Computed values

compound & system & method & remark & result \\
\hline
free-standing (001) slab of polar orthorhombic (Pca21) ZrO$_2$ with 6 cation layers & polar axis ∥ c, HCl coverage of 2 per 27 Å² cell on each face, face signs from as-cut P & r2SCAN+rVV10 & not checked against measurements; the film left that phase as it relaxed, and what it became depends on the search; sensitive to the arrangement of H; the k-mesh can miss a band edge & ionization potential of the positively poled surface 8.04 eV; ionization energy of the negative polar surface 8.05 eV; electron affinity of the positive polar surface 4.26 eV; electron affinity E$_{vac}$ − E$_C$ on the side with negative bound polarization charge 4.26 eV; theoretical energy band gap (counting any surface states) 3.79 eV \\
free-standing (100) slab of polar orthorhombic (Pca21) HfO$_2$ with 6 cation layers & c-axis polarization, 1 HF added to each side of the slab, in-plane cell area 25 Å² & one-shot HSE06 on r2SCAN+rVV10 orbitals and geometries & not checked against measurements; sensitive to the arrangement of H; the k-mesh can miss a band edge & mean ionization potential (IP) of the top and bottom surfaces 8.79 eV; E$_{vac}$ − E$_{CBM}$ averaged over both faces 2.56 eV; theoretical energy band gap (counting any surface states) 6.23 eV \\